Simulation summary

* oxygen vacancy (V_O) in the vicinity of the GeO2/Ge(001) interface, 5.1 Å into the amorphous GeO2 from interface 2, total charge 0, reaction: Ge-Ge + H2O → Ge-OH + H-Ge: r2SCAN+rVV10 (remark: one path at one site in one model; may include a change elsewhere in the stack; the top is that of the reactants' approach, before the bond breaks; not checked against measurements) forward barrier 0.60 eV, reverse barrier 1.18 eV
* a C dangling bond (backed by three Si) near the interface of SiO2 on the polar faces of 4H-SiC (model 3), 0.8 Å into the 4H-SiC from interface 2, the C face, (000-1), of 4H-SiC against SiO2, total charge +1, reaction: C-H + H on an anion → bare C + H2: HSE06 (remark: one path at one site in one model; an end point may not be fully relaxed; this method missed its lab check) forward barrier 2.51 eV, reverse barrier 0.20 eV, reaction energy (final less initial state) 2.30 eV
* a regular Si-Si bond near the interface of SiO2 on relaxed Si0.25Ge0.75(001), 0.7 Å into the Si0.25Ge0.75 from interface 2, total charge 0, reaction: Si-Si + NH3 → Si-NH2 + H-Si: HSE06 (remark: one path at one site in one model; an end point may not be fully relaxed; more than one step, with one saddle converged; the path dips below its start; not checked against measurements) forward barrier 1.93 eV
* vacant O site near the boundary between non-crystalline HfO2 and non-crystalline SiO2 (model 2), 5.3 Å into the amorphous SiO2 from interface 1, total charge 0, reaction: Si-Si + H2 → Si-H + H-Si: RPBE (remark: one path at one site in one model; not checked against measurements) forward barrier 1.79 eV, reverse barrier 2.62 eV, reaction energy (final less initial state) -0.83 eV
* a Si dangling bond (backed by three O) near the interface of SiO2 on Si(001) (model 4), 3.8 Å into the amorphous SiO2 from interface 1, total charge +1, reaction: Si-H + H on an anion → bare Si + H2: HSE06 (remark: one path at one site in one model; the bonds that change differ from those named; the reactants have a lower arrangement; this method missed its lab check) forward barrier 0.53 eV, reaction energy (final less initial state) -0.28 eV
* an O vacancy near the interface of Al2O3 on As-terminated GaAs(001), 5.9 Å into the amorphous Al2O3 from interface 1, the upper As-terminated (001) face of GaAs against Al2O3, total charge +1, reaction: H in the O vacancy → the vacancy + H on a nearby anion: HISS (remark: one path at one site in one model; may include a change elsewhere in the stack; not checked against measurements) forward barrier 2.87 eV
* a regular Si-Si bond near the interface of SiO2 on Si0.75Ge0.25(001) strained to Si, 1.6 Å into the Si0.75Ge0.25 from interface 1, total charge 0, reaction: Si-Si + H2S → Si-SH + H-Si: RPBE (remark: one path at one site in one model; an end point may not be fully relaxed; more than one step, with one saddle converged; the reactants have a lower arrangement; not checked against measurements) forward barrier 2.00 eV
* an O vacancy near the interface of Al2O3 on Al0.25Ga0.75N(0001), 1.1 Å into the amorphous Al2O3 from interface 2, the N face, (000-1), of Al0.25Ga0.75N against Al2O3, total charge +2, reaction: among the atoms of H in the O vacancy + H on a nearby anion, a step that breaks Al-O, Al-O, O-Al and O-H and forms O-H: HSE06 (remark: one path at one site in one model; a more direct path may be much lower; not checked against measurements) forward barrier 1.75 eV, reverse barrier 2.09 eV
* a regular Si-Ge bond near the interface of SiO2 on Ge(001), 0.2 Å into the amorphous SiO2 from interface 2, total charge +1, reaction: Si-H-Ge → Si-Ge + H on a nearby anion: HISS (remark: one path at one site in one model; an end point may not be fully relaxed; more than one step, with one saddle converged; not checked against measurements) forward barrier 1.30 eV
* •O=Al2 center near the interface of a-Al2O3 with single-layer WSe2, 1.3 Å into the amorphous Al2O3 from interface 1, total charge 0, reaction: O-H + H′2 → O-H′ + HH′: r2SCAN+rVV10 (remark: one path at one site in one model; not checked against measurements) forward barrier 0.79 eV, reverse barrier 0.79 eV, reaction energy (final less initial state) 0.00 eV
* dangling bond on an As atom bonded to one Al, one Ga and one In, near the interface of Al2O3 with As-terminated In0.5Ga0.5As(001), 1.0 Å into the In0.5Ga0.5As from interface 2, the lower As-terminated (001) face of In0.5Ga0.5As against Al2O3, total charge -1, reaction: As-H → bare As + H in a nearby bond: HSE06 (remark: one path at one site in one model; the bonds that change differ from those named; not checked against measurements) forward barrier 0.96 eV, reverse barrier 0.89 eV, reaction energy (final less initial state) 0.07 eV
* a Ga dangling bond (backed by three N) near the interface of SiO2 on GaN(1-100), 0.7 Å into the GaN from interface 1, total charge +1, reaction: Ga-H + H on an anion → bare Ga + H2: HISS (remark: one path at one site in one model; the H2 is bound to the site; not checked against measurements) forward barrier 0.36 eV, reverse barrier 0.09 eV, reaction energy (final less initial state) 0.27 eV
* near-interface N-Ga3 dangling bond for HfO2 on GaN(0001), 1.2 Å into the GaN from interface 2, the N face, (000-1), of GaN against HfO2, total charge 0, reaction: N• + H2 → N-H + H: HSE06 (remark: one path at one site in one model; the released atom ends up bonded, not free; not checked against measurements) forward barrier 0.22 eV
* a Ga dangling bond (backed by three N) near the interface of SiO2 on the polar faces of Al0.25Ga0.75N, 0.6 Å into the Al0.25Ga0.75N from interface 1, the metal face, (0001), of Al0.25Ga0.75N against SiO2, total charge 0, reaction: Ga-H + H′2 → Ga-H′ + HH′: r2SCAN (remark: one path at one site in one model; more than one step, with one saddle converged; not checked against measurements) forward barrier 0.52 eV, reverse barrier 0.52 eV
* SiO2 on Si0.5Ge0.5(001) strained to Si, Si dangling bond (backed by two Si and one Ge, a centre of the Pb family) near the interface, 0.9 Å into the Si0.5Ge0.5 from interface 1, total charge 0, reaction: Si-H + H′2 → Si-H′ + HH′: HISS (remark: one path at one site in one model; the same calculation in HSE06 missed its lab check) forward barrier 2.69 eV
* intact Si–O bond near the interface of amorphous SiO2 on a β-Ga2O3(-201) substrate, 1.7 Å into the amorphous SiO2 from interface 1, total charge 0, reaction: Si-O + H2O → Si-OH + H-O: HISS (remark: one path at one site in one model; the bonds that change differ from those named; not checked against measurements) forward barrier 0.02 eV, reverse barrier 1.13 eV, reaction energy (final less initial state) -1.11 eV